{"compound": "a-InGaZnO4 cooled at a rate of 3 × 10¹² K/s", "system": "mean spectrum of 8 random O atoms, defect-free, quenched sample 1, 1 eV broadening, energy scale calibrated to ZnO's measured peak", "method": "LAK with a full core hole on r2SCAN geometries", "remark": "not checked against measurements; a learned potential made the glass", "peak photoabsorption cross section in the single-peaked O K-edge spectrum [Mb]": 0.96}
{"compound": "a-InGaZnO (In:Ga:Zn = 10:1:1)", "system": "O atom (neighbours Ga at 1.92 Å (which has 5 O), In at 2.05 Å (5 O), In at 2.13 Å (5 O)), defect-free, quenched sample 2, 1 eV broadening, energy scale calibrated to ZnO's measured peak", "method": "LAK with a full core hole on r2SCAN geometries", "remark": "not checked against measurements; a learned potential made the glass", "maximum cross-section σ_max of the 1st of 4 O K-edge absorption peaks [Mb]": 0.96, "O K-edge XANES peak height (absolute cross section, 2nd of 4 peaks) [Mb]": 0.72, "oxygen K-edge X-ray absorption cross section at peak 3 of 4 [Mb]": 0.57, "cross section at the 4th of 4 maxima in the O K-edge XANES [Mb]": 0.42}
{"compound": "a-InGaZnO (In:Ga:Zn = 1:1:4)", "system": "O atom (neighbours Ga at 1.85 Å (which has 4 O), Ga at 1.88 Å (3 O), Zn at 2.01 Å (5 O); 2.78 Å from the defect) at an O vacancy (charge 0; the missing O was bonded to 1 In, 1 Ga and 1 Zn; nearest metals Ga at 1.4 Å, In at 1.8 Å, Zn at 2.5 Å, In at 3.5 Å and In at 3.5 Å), 1 eV broadening, energy scale calibrated to ZnO's measured peak", "method": "LAK with a full core hole on r2SCAN geometries", "remark": "not checked against measurements; a learned potential made the glass", "maximum cross-section σ_max of the 1st of 3 O K-edge absorption peaks [Mb]": 1.16, "O K-edge XANES peak height (absolute cross section, 2nd of 3 peaks) [Mb]": 1.13, "oxygen K-edge X-ray absorption cross section at peak 3 of 3 [Mb]": 0.43}
{"compound": "a-InGaZnO (In:Ga:Zn = 1:3:2)", "system": "O atom (neighbours Ga at 1.81 Å (which has 4 O), Zn at 1.99 Å (5 O), Zn at 2.03 Å (4 O)), defect-free, quenched sample 1, rearranged to a lower form, 1 eV broadening, energy scale calibrated to ZnO's measured peak", "method": "LAK with a full core hole on r2SCAN geometries", "remark": "not checked against measurements; a learned potential made the glass", "maximum cross-section σ_max of the 1st of 2 O K-edge absorption peaks [Mb]": 0.93, "O K-edge XANES peak height (absolute cross section, 2nd of 2 peaks) [Mb]": 0.69}
{"compound": "amorphous In-Ga-Zn oxide (In:Ga:Zn = 5:1:6)", "system": "O atom (neighbours In at 2.09 Å (which has 4 O), In at 2.15 Å (5 O), In at 2.21 Å (5 O), In at 2.44 Å (6 O); 1.77 Å from the defect) at an O vacancy (charge +2; the missing O was bonded to 4 In; nearest metals In at 1.7 Å, In at 2.1 Å, In at 2.3 Å, In at 2.5 Å and Zn at 3.2 Å), 1 eV broadening, energy scale calibrated to ZnO's measured peak", "method": "r2SCAN with a full core hole", "remark": "not checked against measurements; a learned potential made the glass; includes a lasting rearrangement of the glass", "maximum cross-section σ_max of the 1st of 5 O K-edge absorption peaks [Mb]": 1.21, "O K-edge XANES peak height (absolute cross section, 2nd of 5 peaks) [Mb]": 0.53, "oxygen K-edge X-ray absorption cross section at peak 3 of 5 [Mb]": 0.58, "cross section at the 4th of 5 maxima in the O K-edge XANES [Mb]": 0.53, "cross section at the 5th of 5 maxima in the O K-edge XANES [Mb]": 0.47}
{"compound": "a-InGaZnO (In:Ga:Zn = 4:1:1)", "system": "O atom (neighbours Ga at 1.89 Å (which has 4 O), Zn at 2.08 Å (4 O), In at 2.14 Å (6 O), In at 2.40 Å (6 O)), defect-free, quenched sample 3, 1 eV broadening, energy scale calibrated to ZnO's measured peak", "method": "r2SCAN with half a core hole", "remark": "not checked against measurements; a learned potential made the glass", "maximum cross-section σ_max of the 1st of 2 O K-edge absorption peaks [Mb]": 1.35, "O K-edge XANES peak height (absolute cross section, 2nd of 2 peaks) [Mb]": 0.73}
{"compound": "amorphous form of In2O3", "system": "O atom (of a hydroxyl; neighbours In at 2.16 Å (which has 5 O), In at 2.33 Å (5 O), In at 2.34 Å (6 O); H at 0.967 Å; 0.97 Å from the defect) at interstitial H (charge +1; as a hydroxyl; nearest metals In at 2.7 Å, In at 2.7 Å, In at 2.7 Å, In at 2.8 Å and In at 2.9 Å), 1 eV broadening, energy scale calibrated to ZnO's measured peak", "method": "LAK with a full core hole on r2SCAN geometries", "remark": "not checked against measurements; a learned potential made the glass", "maximum cross-section σ_max of the 1st of 3 O K-edge absorption peaks [Mb]": 1.30, "O K-edge XANES peak height (absolute cross section, 2nd of 3 peaks) [Mb]": 0.91, "oxygen K-edge X-ray absorption cross section at peak 3 of 3 [Mb]": 0.43}
{"compound": "a-InGaZnO (In:Ga:Zn = 2:2:1)", "system": "O atom (neighbours In at 2.02 Å (which has 5 O), In at 2.06 Å (5 O), In at 2.32 Å (6 O)), defect-free, quenched sample 3, 1 eV broadening, energy scale calibrated to ZnO's measured peak", "method": "r2SCAN with half a core hole", "remark": "not checked against measurements; a learned potential made the glass", "maximum cross-section σ_max of the 1st of 2 O K-edge absorption peaks [Mb]": 1.01, "O K-edge XANES peak height (absolute cross section, 2nd of 2 peaks) [Mb]": 0.72}